the reaction Rh(CH2CHCHCH2)(Cp)* → Rh(CH2CHCCH2)(Cp)* + H* on Rh(211) by rev-vdW-DF2 (remark: this method missed its lab check) → activation energy from the adsorbed reactant 0.98 eV, TS energy vs. gas-phase reactant -2.86 eV
gas-phase dissociation InMe(tBu)⁺ → In(tBu) + CH3⁺ by ωB97M-V//ωB97X-D3(BJ) (remark: not checked against measurements) → reaction energy for dissociation at 0 K 5.28 eV
the gas-phase ion-pair formation e⁻ + GeO(OH) → Ge(OH)⁺ + O⁻ + e⁻ by r²SCAN-D4//ωB97X-D3(BJ) (remark: not checked against measurements) → reaction threshold energy from thermochemistry at 0 K 9.82 eV
borophosphosilicate glass with three B and two P to 14 Si (modelled as Si28B6P4O75), one triplet O2 molecule, at one cell's bottleneck, in a ring of 4 Si, 1 B, 2 P and 7 O atoms, centred 1.82 Å from the nearest atom of the undisturbed glass, closest contact O to O 2.43 Å, at the transition state by r²SCAN+rVV10 (remark: the glass is a bond-switching model; the search can miss sites where the gas takes an electron or reacts) → overall charge on the molecule by Bader partitioning -0.06 e, fraction of the free-molecule spin retained on the molecule 0.97, molecular bond length 1.227 Å, largest single-atom displacement of the glass network 0.67 Å, strain energy stored in the glass 0.60 eV
CH$_{3}$C(C)C(C)CH$_{2}$(ads) → CH$_{2}$C(C)C(C)CH$_{2}$(ads) + H(ads) on the Ru(10-15) surface by harmonic transition-state theory on rev-vdW-DF2 (remark: this method missed its lab check on barriers) → log10(k$_{f}$/s⁻¹) at 200 °C 5.9, log10(k$_{f}$/s⁻¹) at 300 °C 7.1, log10(k$_{f}$/s⁻¹) at 400 °C 7.9, log10 k$_{b}$ (s⁻¹ per site, unit coverages) at 300 °C 4.7
SOCl$_{2}$ on α-quartz SiO$_{2}$(0001) with 9.7 geminal silanols per nm², not dissociated, surface concentration 0.70E14 cm-2 by HSE06-D3//r²SCAN+rVV10 (remark: the same calculation in r2SCAN+rVV10 missed its lab check) → adsorption energy (negative if bound) -0.38 eV
SiF$_{2}$CH$_{3}$(a) → CH$_{3}$(a) + SiF$_{2}$(a) on the (110) face of CsCl-prototype RuSi terminated by both Ru and Si by optB88-vdW//rev-vdW-DF2 (remark: the same calculation in rev-vdW-DF2 missed its lab check) → activation energy from the adsorbed reactant 1.06 eV
gas-phase electron-impact dissociative ionization AlHCl$_{2}$ + e⁻ → Cl⁺ + AlHCl + 2e⁻ by r²SCAN-D4//ωB97X-D3(BJ) (remark: not checked against measurements) → reaction threshold energy from thermochemistry at 0 K 18.00 eV
polar orthorhombic (Pca21) HfO2 with Si on 6.25% of the cation sites, (001) film at -2% biaxial strain, one quasi-random Hf30Si2O64 cell, uniform polarization reversal with the polar and spacer layers swapping roles by r²SCAN (remark: the same calculation in r2SCAN+rVV10 missed its lab check; real films switch at far lower fields) → theoretical intrinsic coercivity from the steepest slope of the polarization-reversal path, forward 13.3 MV/cm, E$_{c}$,int from the path's maximum slope, backward direction 13.2 MV/cm
interstitial O in amorphous Ga2O3, at a site where it rests at charge 0 as a peroxide ion, with O bonded to Ga at 1.93 Å, Ga at 1.95 Å, and O bonded to Ga at 1.93 Å, Fermi level at the conduction band minimum, against ½O2 by HSE06 (remark: a learned potential made the glass; not checked against measurements, and a related check on crystals missed; a single hole may be bound too weakly; one site in one model) → defect formation energy, q = -1 0.02 eV
reaction Sc(Me-amd)(Cp)* → Sc(Cp)* + Me-amd* on Al/Sc-terminated Al3Sc(111), Me-amd: N,N'-dimethylacetamidinate by rev-vdW-DF2 (remark: this method puts whole depositions too far uphill) → reaction energy with each species adsorbed separately 0.58 eV
W(110), with half a layer of O in threefold hollows (2×1), etch step *W + *OH + HCl(g) → *W-Cl + H2O(g) (HCl turning OH into H2O; once the site has reacted with 1 HCl), 1.13 nm² cell by transition-state theory on rev-vdW-DF2//r²SCAN+rVV10 (remark: not checked against measurements; a lower path may exist) → log10 of the rate of passing over the activation barrier in s⁻¹ per available site, gas reactant at 1 Torr, 25 °C 4.1, log10 of the rate of passing over the activation barrier in s⁻¹ per available site, gas reactant at 1 Torr, 250 °C 3.5, log10 of the rate of passing over the activation barrier in s⁻¹ per available site, gas reactant at 1 Torr, 600 °C 3.2, log10 of the unimolecular rate constant in s⁻¹ at 25 °C, adsorbed state to transition state 6.9, log10 of the unimolecular rate constant in s⁻¹ at 250 °C, adsorbed state to transition state 9.3, log10 of the unimolecular rate constant in s⁻¹ at 600 °C, adsorbed state to transition state 10.6